Intact adsorbed MeOH on α-Al$_2$O$_3$(0001) after hydroxylation, with 5.1 OH/nm² in terminal and 5.1 OH/nm² in bridging positions (surface coverage 0.73 nm⁻²) was studied in r²SCAN on r²SCAN+rVV10 geometries (remark: a bond of the surface opens), where its adsorbate-induced vacuum level shift relative to the adsorbate-free surface equals -0.87 eV.
Intact adsorbed HfCp(NMe2)3 on silylated SiO$_2$ (α-cristobalite, (101) face) with 2.4 –OSi(CH₃)₃ and 2.4 residual OH per nm² (surface coverage 0.61 nm⁻²) was studied in r²SCAN on r²SCAN+rVV10 geometries (remark: one of several forms of this termination), where its adsorbate-induced vacuum level shift relative to the adsorbate-free surface equals 0.09 eV.
Within r²SCAN on r²SCAN+rVV10 geometries, the adsorbed product of the step N-H* + Ta(NtBu)(NEt2)3 → N-Ta(NtBu)(NEt2)2* + HNEt2 on β-Si$_3$N$_4$(0001) slab terminated by 6.0 NH$_2$ and 6.0 NH per square nanometer of surface (surface coverage 0.67 nm⁻²) (remark: the product may have lower forms) is found to have an adsorbate-induced vacuum level shift relative to the adsorbate-free surface of 0.03 eV.
Within r²SCAN on r²SCAN+rVV10 geometries, reacted RuO4 (split into O2Ru (on Si) and 2 × O (on Si)) on fluorine-passivated Si(100)-2×1 surface with a single F on every dimer atom (surface coverage 0.85 nm⁻²) (remark: other products may be lower) is found to have an adsorbate-induced vacuum level shift relative to the adsorbate-free surface of 0.02 eV.
Within r²SCAN on r²SCAN+rVV10 geometries, reacted SiMeCl3 (split into CH3Cl2Si (on Hf and O) and Cl (on Hf)) on clean ($\bar{1}$11)-oriented monoclinic HfO$_2$ surface (surface coverage 0.76 nm⁻²) (remark: other products may be lower) is found to have an adsorbate-induced vacuum level shift relative to the adsorbate-free surface of -0.33 eV.